Computed values

Task: estimate the LAK on r²SCAN geometries result for an O atom (bonded to 1 In, 1 Ga and 1 Zn; 2.66 Å from the defect) at interstitial H (charge +1; as a hydroxyl; nearest metals Zn at 2.3 Å, In at 2.5 Å, Zn at 2.8 Å, In at 2.9 Å and Zn at 3.1 Å) in amorphous InGaZnO$_4$ quenched at 270 K/ps (remark: such values missed their lab check; a learned potential made the glass).
Answer: quadrupole coupling C_Q of ¹⁷O 5.07 MHz